Calculated properties

Formula; Case; Method; Remark; Thermochemical threshold energy at 0 K [eV]
gas-phase dissociative electron attachment e⁻ + ScCl2(NMe2) → ScCl2⁻ + NMe2; -; B2GP-PLYP-D3(BJ)//ωB97X-D3(BJ); not checked against measurements; 2.49
the gas-phase ion-pair formation e⁻ + Y(iPr)Cl2 → Y(iPr)Cl⁺ + Cl⁻ + e⁻; -; PBE0-D3(BJ)//ωB97X-D3(BJ); not checked against measurements; 7.36
the gas-phase dissociative ionization e⁻ + Si(SiMe3)F3 → SiF3⁺ + SiMe3 + 2 e⁻; -; CCSD(T)//ωB97X-D3(BJ); not checked against measurements; 12.84
gas-phase dissociative ionization e⁻ + MnCp(C2Me2)(CO) → MnCp(CO)⁺ + MeC≡CMe + 2 e⁻; C2Me2: 2-butyne; ωB97M-V//ωB97X-D3(BJ); "not checked against measurements; a ground state's spin is unsure"; 7.05
gas-phase dissociative electron attachment e⁻ + InMe(Me-amd) → InMe + Me-amd⁻; Me-amd: N,N'-dimethylacetamidinato; CCSD(T)//ωB97X-D3(BJ); not checked against measurements; 0.23
gas-phase dissociative electron attachment e⁻ + SeH(NEt2) → Se(NEt2) + H⁻; -; r2SCAN-D4//ωB97X-D3(BJ); not checked against measurements; 1.91
gas-phase dissociative electron attachment e⁻ + BPhCl2 → BPhCl⁻ + Cl; -; B2GP-PLYP-D3(BJ)//ωB97X-D3(BJ); "not checked against measurements; a ground state's spin is unsure"; 4.47
gas-phase dissociative electron attachment e⁻ + TaCl4(OMe) → TaCl4⁻ + OCH3; -; CCSD(T)//ωB97X-D3(BJ); "not checked against measurements; a ground state's spin is unsure"; 2.35